First-principles data

When cubic ScAlRu2 (Fm-3m) is calculated with DFT (PBEsol), the energy of formation is -0.53 eV/atom.

We ran PET-OMAD-S (machine-learned potential) on tetragonal MgAg2GeTe4 (I-42m) and found that its energy of formation is -0.20 eV/atom.

When rhombohedral Rb3MoO3F3 (R3) is calculated with DFT-LDA, the energy of formation is -2.72 eV/atom.

We ran HSE06 hybrid DFT on tetragonal RhGa2In (I-4m2) and found that its energy of formation is -0.21 eV/atom.

When tetragonal BeZn3Se4 (P-4m2) is calculated with DFT (PBEsol), the energy of formation is -0.68 eV/atom.

We ran PET-MAD-S 1.6 (machine-learned potential) on tetragonal Ta5Mo (P4/mmm) and found that its energy of formation is -0.08 eV/atom.

We ran AM05 on tetragonal Nb3Ga2 (P4/mbm) (remark: doubtful: it includes the strain energy of another functional's geometry) and found that its energy of formation is -0.42 eV/atom.

When tetragonal W2IrCu (I4/mmm) is calculated with RPA@r2SCAN, the energy of formation is 0.18 eV/atom.

When tetragonal Pb5C4Ge (I-4m2) is calculated with MS-B86bl, the energy of formation is 1.29 eV/atom.

We ran MS-B86bl on orthorhombic Nb3In (Cmmm) and found that its energy of formation is 0.01 eV/atom.

When monoclinic Hf2Zr2GeSi (C2) is calculated with HSE06 hybrid DFT, the energy of formation is -0.81 eV/atom.

When TiRuNiAl (F-43m) is calculated with r2SCAN+rVV10, the energy of formation is -0.72 eV/atom.

We ran PET-OMat-S (machine-learned potential) on monoclinic Ca4Cu3AuGa2 (Cm) and found that its energy of formation is -0.40 eV/atom.

We ran r2SCAN meta-GGA on RbKI2O6 (Pm) and found that its energy of formation is -1.04 eV/atom.

We ran RPA@r2SCAN on tetragonal Ti2Mg (I4/mmm) and found that its energy of formation is 0.03 eV/atom.

When trigonal NbW2RuN4 (P3m1) is calculated with PET-MAD-S 1.6 (machine-learned potential), the energy of formation is -0.37 eV/atom.

When rhombohedral Mg3Pd3In (R-3m) is calculated with MS0 (remark: doubtful: it includes the strain energy of another functional's geometry), the energy of formation is -0.66 eV/atom.

When PtP2 (C2/c) is calculated with r2SCAN meta-GGA, the energy of formation is -0.68 eV/atom.

When orthorhombic Hf3TiCN3 (Amm2) is calculated with rev-vdW-DF2 (remark: doubtful: it includes the strain energy of another functional's geometry), the energy of formation is -1.83 eV/atom.

We ran DFT (PBEsol) on monoclinic Pb5HgTe6 (C2/m) and found that its energy of formation is -0.29 eV/atom.

We ran DFT (PBEsol) on hexagonal niobium monosulfide (P-6m2) and found that its energy of formation is -1.10 eV/atom.

When monoclinic Cu2In2STe3 (C2) is calculated with r2SCAN meta-GGA, the energy of formation is -0.42 eV/atom.

We ran PET-OMAD-S (machine-learned potential) on tetragonal Zr2Zn (I4/mmm) and found that its energy of formation is -0.19 eV/atom.

When hexagonal AuGaO2 (P6_3/mmc) is calculated with r2SCAN meta-GGA, the energy of formation is -1.33 eV/atom.

We ran vdW-DF2 on orthorhombic TiMo2TaSi4 (Pmm2) and found that its energy of formation is -0.04 eV/atom.

When tetragonal NbTi2Ru3 (P4/mmm) is calculated with HSE06 hybrid DFT, the energy of formation is -0.80 eV/atom.

When AuAg2Zn (I-4m2) is calculated with TM, the energy of formation is -0.08 eV/atom.

When orthorhombic LaPdGa (Imm2) is calculated with PET-OMat-S (machine-learned potential), the energy of formation is -0.85 eV/atom.

We ran DFT (PBEsol) on rhombohedral Pb3SnS3Se (R3m) and found that its energy of formation is -0.53 eV/atom.

We ran vdW-DF-C09 on Na2TlBiI6 (R3) (remark: doubtful: it includes the strain energy of another functional's geometry) and found that its energy of formation is -1.17 eV/atom.

When orthorhombic Rb3KH4 (Cmmm) is calculated with AM05, the energy of formation is -0.14 eV/atom.

When monoclinic NaLiZnSnSe4 (Pc) is calculated with PET-OMat-S (machine-learned potential), the energy of formation is -0.79 eV/atom.